{"compound": "Gd5O4(SeO3)2Br3", "space_group": "C2/m, #12", "method": "r2SCAN and HSE06", "maximum polar-mode LO frequency ωLO [cm-1]": 918}